First-principles data

Calculations on the vacancy-F pair (VHf–FO) in m-HfO₂ (charge -3, on the O site with 3 Hf at 2.04 to 2.14 Å, atom: Hf with 6 O at 2.05 to 2.23 Å and 1 F at 2.16 Å, 2.2 Å from the defect) with HSE06 ΔSCF on r²SCAN geometries (remark: such values missed their lab check, which had only other elements; the frozen core may make Hf's shifts 10 to 20% too large) yield a Hf 4f binding energy shift with respect to the pristine bulk of -0.37 eV.